Simulation summary

The (10-14) surface of Sr3MgSi8 (space group R32) was studied in r2SCAN, where its surface energy equals 0.78 J/m².
the (041) orthorhombic Ba2Sr3Pd surface (space group Cmcm) was studied in PBEsol, where its surface energy equals 0.37 J/m².
the (0001) ilmenite-type CuVO3 surface (space group R-3) was studied in r2SCAN, where its surface energy equals 0.54 J/m².
the (100) monoclinic GaCrO3 surface (space group C2/m) was studied in r2SCAN, where its surface energy equals 0.98 J/m².
Within r2SCAN, the (20-1) monoclinic ScTi2N2 surface (space group C2/m) is found to have a surface energy of 1.66 J/m².
the (001) MgAlCrO4 spinel surface (space group Imma) was studied in r²SCAN+U (remark: may be polar), where its surface energy equals 2.10 J/m².
the (110) tetragonal MnGaAl2 surface (space group P4_2/mnm) was studied in r2SCAN, where its surface energy equals 1.51 J/m².
Within r2SCAN, the (321) tetragonal Ta5Ga3 surface (space group I4/mcm) is found to have a surface energy of 2.54 J/m².
the (10-13) trigonal TlHfSe2 surface (space group P-3m1) was studied in r²SCAN+rVV10, where its surface energy equals 0.55 J/m².
Within r2SCAN, the (10-11) hexagonal Ta3GaC2 surface (space group P6_3/mmc) is found to have a surface energy of 2.39 J/m².
Within r²SCAN+rVV10, the (001) orthorhombic KBa2O surface (space group Cmme) is found to have a surface energy of 0.22 J/m².
the (001) tetragonal RbLaS4 surface (space group P4/nbm) was studied in r2SCAN, where its surface energy equals 0.35 J/m².
Within r2SCAN, the (211) tetragonal CuMg2GaS4 surface (space group I-42m) is found to have a surface energy of 0.74 J/m².
The (102) surface of Ga2SnTe (space group I-42d) was studied in r2SCAN, where its surface energy equals 0.53 J/m².
Within r2SCAN, the (11-1) surface of X2-Sc2SiO5 (space group C2/c) is found to have a surface energy of 1.20 J/m².
Within r2SCAN, the (211) surface of ScSi (space group Pnma) is found to have a surface energy of 1.42 J/m².